First-principles data

Q: What does HSE06+D3(BJ) give for a neutral Sn vacancy (next to 4 S and 2 Se) in Sn4S3Se4Te (#6) (cell size N_atoms = 24)?
A: The calculated widest gap near the Fermi level is 0.683 eV and the calculated gap between filled and empty levels is 0.683 eV.

Q: What does HSE06+D3(BJ) give for Sb2Se2Te (#166)?
A: The calculated widest gap near the Fermi level is 0.693 eV and the calculated gap between filled and empty levels is 0.693 eV.

Q: What does r2SCAN+rVV10 give for Hg substituting for Cd (site 5 of 5) in Cd8Se3Te5 (Cm) (1 in 16)?
A: The calculated widest gap near the Fermi level is 0.831 eV and the calculated gap between filled and empty levels is 0.831 eV.

Task: estimate the HSE06+D3(BJ) result for SnZr2HfSe8 (#164).
Answer: calculated widest gap near the Fermi level 0.664 eV and calculated gap between filled and empty levels 0.664 eV